TaMo₃S₇Te [P3m1], Taᵢ⁰ defect, 36-atom host supercell, chemical potentials taken from the elemental phases
functional: r2SCAN+SOC
remark: doubtful: it includes the strain energy of another functional's geometry
defect formation enthalpy ΔHf: 1.80 eV

PdCu₂Se₄ [Imma], V_Pd⁰ defect, 28-atom host supercell, chemical potentials taken from the elemental phases
functional: MS-B86bl
remark: doubtful: it includes the strain energy of another functional's geometry
defect formation enthalpy ΔHf: 2.14 eV